At the PBEsol+D3(BJ) level, cubic perovskite rubidium calcium hydride (biaxially strained by +0.8% in the (001) plane) shows an elastic strain energy of 0.474 meV atom⁻¹ and a half-trace of the in-plane stress tensor (compression negative) of 0.542 GPa. At the rigid-ion Morse (force field) level, NiBa3O4 (No. 167) ((0001)-plane biaxial strain: +1%, cell clamped out of plane) shows an elastic strain energy of 1.738 meV atom⁻¹ and a half-trace of the in-plane stress tensor (compression negative) of 1.431 GPa.